When Ge2TaZr (Pmm2) is calculated with DFT-PBE, the average volume per atom is 18.4 Å3/atom. When rock-salt KCl (Fm$\bar{3}$m, no. 225) is calculated with DFT-PBE, the average high-frequency dielectric constant is 2.290, the static refractive index n(0) averaged over directions is 1.513 and the Δn (n$_e$ − n$_o$) is 0.000. Measurements on KCl (Fm-3m) find an electronic permittivity of 2.19 (square of refractive index) and a refractive index of 1.4567 (rock-salt, single crystal, at 10018.4 nm, 288 K). We ran PBE+U on CoV3O7 (R-3) and found that its theoretical E$_g$ sampled on the k-grid (possibly larger than the full-zone gap, set to 0 when less than 0.1 eV) is 1.81 eV. We ran EAM (force field) on Ni$_2$PtPd (Cmmm, no. 65) and found that its frequency of the lowest Γ-point optical mode (negative values denote imaginary frequencies) is 32.06 cm-1. When L12 Ga$_3$Sc is calculated with DFT (r2SCAN), the DOS near E$_F$ (about ±0.2 eV) is 0.398 states/eV per atom. When Pd$_3$Co (P6$_3$/mmc, no. 194) (under 4 GPa pressure) is calculated with WC (remark: doubtful: it includes the strain energy of another functional's geometry), the ΔH relative to P4/mmm is -67.23 meV per atom. When Li$_3$SbTe$_4$ (Pm$\bar{3}$m, no. 221) is calculated with DFT-PBE, the theoretical E$_g$ is 0.00 eV. When SnHf$_3$O$_8$ (P$\bar{4}$m2, no. 115) is calculated with DFT (LDA), the ρ is 10.09 g/cc, the average nearest-neighbour interatomic distance is 2.036 Å, the lattice constant a is 3.532 Å, the c lattice constant is 10.32 Å and the average distance from the Sn site to its 8 nearest neighbors is 2.210 Å. We ran PBE+D3(BJ) on In8Te2Se3S3 (P3m1) (+0.8% uniaxial strain along [1-100]) and found that its strain averaged over the two transverse directions is -0.215 %. We ran PET-MAD-S 1.6 (machine-learned potential) on heazlewoodite (Ni$_3$S$_2$) (ε$_{biax}$ = +3.6% in the (11$\bar{2}$0) plane) and found that its strain energy E$_s$ is 19.84 meV per atom and its mean in-plane stress (negative in compression) is 6.110 GPa. We ran DFT (LDA) on fluorite TiO2 (Fm-3m) and found that its reciprocal of the direction-averaged inverse hole effective mass is 0.576 mₑ. In the lab, TiO2 (anatase, I41/amd) shows a hole mass of 0.8 m_e (298 K). We ran PBE+D3(BJ) on AgAsBr$_4$ (C2/m, no. 12) and found that its bulk elastic modulus is 17 GPa.